Computed values

1. InGaZnO4 with an amorphous structure, Ga atom (bonded to 5 O; 3.68 Å from the defect) at interstitial H (charge -1; as H on metal; nearest metals In at 1.9 Å, In at 1.9 Å, Ga at 2.8 Å, Ga at 2.8 Å and Zn at 3.2 Å): HSE06 on r²SCAN geometries (remark: such values missed their lab check; a learned potential made the glass; usually not the lowest form at this charge; includes a lasting rearrangement of the glass) quadrupole coupling C_Q of ⁷¹Ga -9.8 MHz
2. non-crystalline In-Ga oxide of metal composition In:Ga = 1:1, Ga atom (bonded to 5 O; 3.16 Å from the defect) at an O vacancy (charge +2; the missing O was bonded to 1 In and 2 Ga; nearest metals Ga at 1.7 Å, Ga at 1.8 Å, In at 2.1 Å, Ga at 3.0 Å and Ga at 3.2 Å): DFT (r2SCAN) (remark: such values missed their lab check; a learned potential made the glass) quadrupole coupling C_Q of ⁷¹Ga 13.8 MHz, field-gradient asymmetry η 0.66
3. amorphous In-Ga-Zn oxide (In:Ga:Zn = 1:3:2), Ga atom (bonded to 5 O at 1.84 to 2.08 Å) (the higher in coupling of 2 such), defect-free, quenched sample 3: HSE06 on r²SCAN geometries (remark: such values missed their lab check; a learned potential made the glass) quadrupole coupling C_Q of ⁷¹Ga -10.2 MHz
4. Ga2O3 with an amorphous structure, Ga atom (bonded to 4 O at 1.80 to 1.88 Å), defect-free, melt-quenched sample 3: r²SCAN with semicore states (remark: such values missed their lab check; a learned potential made the glass) quadrupole coupling C_Q of ⁷¹Ga -20.4 MHz
5. amorphous InGaZnO_x (In/Ga/Zn molar ratio 4/1/1), Ga atom (bonded to 4 O at 1.82 to 1.85 Å), defect-free, melt-quenched sample 3: HSE06 on r²SCAN geometries (remark: such values missed their lab check; a learned potential made the glass) quadrupole coupling C_Q of ⁷¹Ga 19.4 MHz
6. amorphous In-Ga-Zn oxide (In:Ga:Zn = 1:2:1), Ga atom (bonded to 4 O; 3.01 Å from the defect) at interstitial H (charge -1; as H on metal; nearest metals Ga at 1.5 Å, Ga at 2.7 Å, In at 2.8 Å, Ga at 3.0 Å and Ga at 3.0 Å): LAK on r²SCAN geometries (remark: such values missed their lab check; a learned potential made the glass; usually not the lowest form at this charge; includes a lasting rearrangement of the glass) quadrupole coupling C_Q of ⁷¹Ga -10.8 MHz
7. amorphous In-Ga-Zn oxide (In:Ga:Zn = 1:4:1), Ga atom (bonded to 4 O at 1.80 to 1.93 Å), defect-free, quenched sample 2: r²SCAN with semicore states (remark: such values missed their lab check; a learned potential made the glass) quadrupole coupling C_Q of ⁷¹Ga 16.3 MHz
8. non-crystalline Ga-Zn oxide of metal composition Ga:Zn = 5:1, Ga atom (bonded to 4 O at 1.79 to 1.86 Å), defect-free, melt-quenched sample 2: LAK on r²SCAN geometries (remark: such values missed their lab check; a learned potential made the glass) quadrupole coupling C_Q of ⁷¹Ga -14.7 MHz